Calculated properties

| Compound | Space group | Theory | Plasma frequency [eV] | Root-mean-square Fermi velocity [×10⁵ m/s] | ρλ [×10⁻¹⁶ Ω m²] | Lowest Drude plasma frequency [eV] | Maximum plasma energy ħω_p [eV] | ρλ along the most favorable axis [×10⁻¹⁶ Ω m²] |
|---|---|---|---|---|---|---|---|---|
| rhombohedral LaY2Co9 | R-3m | r²SCAN | 2.83 | 2.27 | 18.0 | 2.54 | 3.34 | 13.7 |
| tetragonal SrPd2SnSb | P4/nmm | r²SCAN | 5.00 | 6.80 | 13.9 | 4.39 | 5.29 | 12.5 |